Crystal, Symmetry, Method, Photon-energy span of the optically clear window above the lowest-lying plasmon mode [eV], Hyperbolic window width ΔE [eV], C*, CIELAB lightness, a* value, Colour coordinate b*
CuIn₂Se₄, I-4, r2SCAN+rVV10, 0.00, 0.00, 14, 53, -3, -14